Simulation summary

PBEsol predicts that ordered Sc$_{0.5}$Ga$_{0.5}$N (No. 123) (+1% biaxial strain parallel to (100)) has a cell volume per atom of 10.6 Å³/atom.

PBEsol gives NiMnAs (No. 189) (at a pressure of 6 GPa) a cell volume per atom of 12.0 Å³/atom.

PET-MAD-S 1.6 (machine-learned potential) predicts that MgGeSe2 (P3m1) has a cell volume per atom of 26.4 Å³/atom.

LDA gives wurtzite AlP a cell volume per atom of 20.0 Å³/atom.

vdW-DF-cx predicts that Co$_2$Rh (No. 164) has a cell volume per atom of 11.8 Å³/atom.

MS2 gives TaP (No. 225) a cell volume per atom of 15.9 Å³/atom.

r2SCAN predicts that Al$_8$Cu$_3$Ir (No. 21) (+1% biaxial strain parallel to (001)) has a cell volume per atom of 14.9 Å³/atom.

MACE-MPA-0 (machine-learned potential) predicts that CdNiMn$_2$Sb$_2$ (No. 160) has a cell volume per atom of 21.7 Å³/atom.